compound & symmetry & system & functional & result \\
\hline
LuNi$_2$B$_2$C & I4/mmm & +1% (110) biaxial strain, out-of-plane dimension fixed & PBE & density of states within about 0.2 eV of the Fermi energy 0.506 states/eV per atom; strain-induced change in total energy 2.922 meV per atom; mean in-plane normal stress in the tension-positive convention 4.395 GPa \\
ZrS$_2$ (zirconium sulfide) & - & two-dimensional crystal, ε$_{xx}$ = +1.5%, other strain components zero, x ∥ shortest lattice vector & PBE & ionisation energy 6.46 eV \\
MgS (magnesium sulfide) & P3m1 & (0001) in-plane biaxial strain of -1% & r2SCAN & strain-induced change in total energy 1.571 meV per atom; mean in-plane normal stress in the tension-positive convention -1.119 GPa \\
ordered Si$_{0.625}$Ge$_{0.375}$ & P-43m & - & GFN1-xTB (tight binding) & lowest zone-centre optic mode frequency (negative when imaginary) 80.18 1/cm \\
NbMoN$_2$ (niobium molybdenum nitride) & R-3m & - & WC & density of states within about 0.2 eV of the Fermi energy 0.653 states/eV per atom; mean Fermi velocity ⟨v$_F$⟩ 5.438 10⁵ m/s \\
ordered Sc$_{0.5}$In$_{0.5}$N & Fd-3m & - & PBE & orientationally averaged electronic relative permittivity ε$_r$,∞ 9.335; direction-averaged n(0) 3.055; linear birefringence (e-ray index minus o-ray index) 0.000 \\
Sr$_3$ZrTiRuO$_9$ & P3m1 & -2.4% strain applied along the [0001] axis & LDA+U & net magnetic moment μ 0.13 μ_B/atom \\
Mg$_3$SeTe$_2$ & P3m1 & (0001) in-plane biaxial strain of +1% & PBEsol & lattice strain Δd/d$_0$ of the (0001) planes -0.839 % \\